Simulation summary

Within r2SCAN+rVV10, the reaction Hf(NMe2)4 → C8H23HfN4* + H* (by C-H scission, on the surface's metal atoms; Hf(NMe2)4 = tetrakis(dimethylamido)hafnium) at a full inhibitor layer of (dimethylamino)trimethylsilane (bound by SiMe3(NMe2) → SiC3H9* + C2H6N*; 1.1 per nm²) on Ru(0001) with O adatoms occupying 25% of the hcp hollow sites in a (2×2) array (1.76 nm² supercell) (remark: the inhibitors move aside, over an unknown barrier) is found to have a d(C–H) of the reacting pair at the TS of 1.65 angstrom, a d(H–Ru) of the reacting pair at the TS of 2.05 angstrom and a d(C–Ru) of the reacting pair at the TS of 3.68 angstrom. Within RPBE//r2SCAN+rVV10, the reaction MoO2Cl2 → MoO2Cl* + Cl* on Mo(110) with a (2×1) overlayer of 0.5 ML O in threefold hollow sites (1.12 nm² supercell) (remark: not checked against measurements; other bonds change too; the path was followed in a higher electronic state) is found to have an adsorbed-product state energy with respect to the isolated reactants of -0.08 eV. The reaction O-[C4H12NSi]* + MoCl5 → O-MoCl4* + [C4H12NSi]Cl at a full inhibitor layer of bis(dimethylamino)dimethylsilane (bound by SiMe2(NMe2)2 + H* → SiC4H12N* + C2H7N; 1.7 per nm²), less one molecule per cell, on amorphous HfO2 with 6.7 OH per nm² (1.19 nm² cell) was studied in r2SCAN+rVV10 (remark: not checked against measurements; its electronic state is in doubt; one patch of a glass that a learned potential made), where its activation barrier from the adsorbed state equals 0.77 eV. The reaction O-H* + MoF6 → O-MoF5* + HF (with that O pulled off the surface in the product's settled form) on OH-terminated amorphous InGaZnO4 (6.9 OH nm⁻²) (1.16 nm² supercell) was studied in HSE06-D3(BJ)//r2SCAN+rVV10 (remark: not checked against measurements; one patch of a glass that a learned potential made; other bonds change too; the slab has a lower form), where its adsorbed-product state energy with respect to the isolated reactants equals -1.79 eV, its reaction energy from the separated reactants to the separated products equals -0.87 eV and its desorption energy of the gaseous by-product equals 0.92 eV. ZrCl4 adsorbed on a full inhibitor layer of aniline (bound by aniline → C6H6N* + ½ H2; 4.5 per nm²) on clean (100) surface of TiN (1.78 nm² supercell) was studied in rev-vdW-DF2//r2SCAN+rVV10 (remark: not checked against measurements), where its adsorption energy for molecular (undissociated) adsorption, negative if favorable equals -0.28 eV. Within transition-state theory on ωB97M-V//r2SCAN+rVV10, the reaction O-H* + Hf(NMe2)4 → O-Hf(NMe2)3* + HNMe2 (Hf(NMe2)4 = tetrakis(dimethylamido)hafnium) on Si0.5Ge0.5(100) carrying OH on the Si and H on the Ge of each dimer, alternately on either side of the row (lateral cell area 1.22 nm², under 10 Pa of gas) (remark: r2SCAN+rVV10 missed its lab check on sticking probabilities; an upper limit; no saddle was found; one random arrangement of the alloy) is found to have a lg(r_net / s⁻¹) per site, competing pathways excluded, T = 150 °C of 4.1, a lg(r_net / s⁻¹) per site, competing pathways excluded, T = 250 °C of 4.1, a lg(r_net / s⁻¹) per site, competing pathways excluded, T = 350 °C of 4.0 and a lg(r_net / s⁻¹) per site, competing pathways excluded, T = 450 °C of 4.0. MoF6 adsorbed on clean (110) surface of NiAl (0.92 nm² supercell) was studied in r2SCAN+rVV10 (remark: not checked against measurements; the adsorbed molecule has a nearly broken bond), where its adsorption energy for molecular (undissociated) adsorption, negative if favorable equals -3.23 eV. Within RPBE//r2SCAN+rVV10, the reaction C4H9S* → C4H8 + SH* at a full inhibitor layer of butanethiol (bound by BuSH → C4H9S* + ½ H2; 5.7 per nm²) on bare Ir(111) (1.59 nm² cell) (remark: r2SCAN+rVV10 missed its lab check on layers' densities and losses) is found to have an E_rxn, adsorbed final state of 0.40 eV, a ΔE_rxn (separated products) of -0.17 eV and a desorption energy of the gaseous by-product of -0.57 eV. Within r2SCAN+rVV10, the reaction C11H19O2* + H2O → Hthd + OH* at a full inhibitor layer of 2,2,6,6-tetramethyl-3,5-heptanedione (enol) (bound by Hthd + NH2* → C11H19O2* + NH3; 1.7 per nm²) on amorphous Si3N4 with 4.3×10¹⁴ cm⁻² NH2 and 4.3×10¹⁴ cm⁻² NH (1.16 nm² supercell) (remark: this method missed its lab check on layers' densities and losses; its edge-sharing tetrahedra may be unusually reactive; one patch of a glass that a learned potential made; the slab has a lower form) is found to have an ETS − E(separated reactants) of 0.54 eV and a reaction energy from the separated reactants to the separated products of 0.04 eV. Within rev-vdW-DF2//r2SCAN+rVV10, the reaction Ru(tmm)(CO)3 → Ru(tmm)(CO)2* + CO (Ru(tmm)(CO)3 = tricarbonyl(trimethylenemethane)ruthenium) at a full inhibitor layer of aniline (bound by aniline + OH* → C6H6N* + H2O; 2.7 per nm²), less one molecule per cell, on model native oxide of Mo: a-MoO3, 4.1 OH nm⁻² (1.46 nm² supercell) (remark: not checked against measurements; a structure isn't fully relaxed; one patch of a glass that a learned potential made) is found to have an adsorbed-product state energy with respect to the isolated reactants of 0.45 eV and a reaction energy from the separated reactants to the separated products of 0.66 eV. The reaction [C2H5O]* + MoCl5 → Cl* + [C2H5O]MoCl4 at a full inhibitor layer of ethanol (bound by EtOH + OH* → C2H5O* + H2O; 4.5 per nm²), less one molecule per cell, on hydroxylated m-ZrO2(-111) surface (4.5 bridging OH/nm²) (lateral cell area 1.33 nm², under 10 Pa of gas) was studied in transition-state theory on optB88-vdW//r2SCAN+rVV10 (remark: not checked against measurements; in the adsorbed product the ligand only bridges to the surface; no saddle was found; the products lie above the transition state; with estimated vibrations), where its lg(r_net / s⁻¹) per site, competing pathways excluded, T = 250 °C equals 4.1, its lg(r_net / s⁻¹) per site, competing pathways excluded, T = 400 °C equals 4.1 and its lg(r_net / s⁻¹) per site, competing pathways excluded, T = 550 °C equals 4.0. Within transition-state theory on HSE06-D3(BJ)//r2SCAN+rVV10, the reaction HfCl4 → HfCl3* + Cl* on amorphous Al2O3 with 7.2 × 10¹⁴ F atoms/cm² (lateral cell area 1.11 nm², under 10 Pa of gas) (remark: r2SCAN+rVV10 missed its lab check on sticking probabilities; an unconfirmed saddle; includes a rearrangement of the surface; one patch of a glass that a learned potential made; the slab has a lower form; with estimated vibrations) is found to have an Arrhenius activation energy for reaction from the adsorbed state (250 °C) of 0.24 eV and a base-10 logarithm of the unimolecular rate constant from the adsorbed state in s⁻¹ at 250 °C of 11.1. Within optB88-vdW//r2SCAN+rVV10, the reaction O-H* + MoCl5 → O-MoCl4* + HCl at a full inhibitor layer of trimethoxy(propyl)silane (bound by Si(nPr)(OMe)3 + H* → SiC5H13O2* + CH4O; 1.6 per nm²) on OH-terminated amorphous Ta2O5 (4.7 OH nm⁻²) (1.27 nm² supercell) (remark: not checked against measurements; one patch of a glass that a learned potential made; the slab has a lower form) is found to have an ETS − E(separated reactants) of -0.05 eV, an activation barrier from the adsorbed state of 1.24 eV, a transition-state destabilization by the inhibitor (positive if raised), inhibited minus uninhibited surface at their respective best sites of 2.06 eV and a reaction energy from the separated reactants to the separated products of -0.39 eV. The reaction C6H6O3P* + H* → C6H6 + HO3P* at a full inhibitor layer of phenylphosphonic acid (bound by PhPO3H2 + OH* → PC6H6O3* + H2O; 3.4 per nm²) on amorphous SiO2 with 4.1 OH per nm² (1.45 nm² cell) was studied in transition-state theory on r2SCAN+rVV10 (remark: this method missed its lab check on layers' densities and losses; one patch of a glass that a learned potential made; other bonds change too; the slab has a lower form; with estimated vibrations), where its log10(A/s⁻¹) for the forward reaction at 250 °C equals 12.8 and its log10 of the forward reaction rate constant in s⁻¹, T = 250 °C equals -17.9. (1-ethyl-1,4-cyclohexadiene)(ethylbenzene)ruthenium adsorbed on bare C54-TiSi2(001) (1.57 nm² cell, gas at 10 Pa) was studied in transition-state theory on optB88-vdW//r2SCAN+rVV10 (remark: not checked against measurements; the adsorbed molecule has a nearly broken bond; the slab has a lower form), where its log10 θ_mol,eq (fractional, non-reactive) at 250 °C equals 0.0. Within transition-state theory on r2SCAN+rVV10, the reaction [C3H4F3S]* + HfCl4 → Cl* + [C3H4F3S]HfCl3 at a full inhibitor layer of CF3C2H4SH (bound by CF3C2H4SH → C3H4SF3* + ½ H2; 6.1 per nm²), less one molecule per cell, on bare W(110) slab (lateral cell area 1.48 nm², under 10 Pa of gas) (remark: not checked against measurements; from a constrained structure, not a true saddle; the reference layer relaxed to a lower form; the top may be a constrained point on the way into the layer; with estimated vibrations) is found to have an Arrhenius activation energy for reaction from the adsorbed state (250 °C) of 1.67 eV, a log10(A / s⁻¹) for the reaction from the adsorbed state at 250 °C of 11.6, a base-10 logarithm of the unimolecular rate constant from the adsorbed state in s⁻¹ at 250 °C of -4.4, a log10 of the rate constant of the reverse reaction in s⁻¹ at 250 °C of 0.8 and a log10 of the probability of reaction per gas-surface collision at 250 °C of -18.3.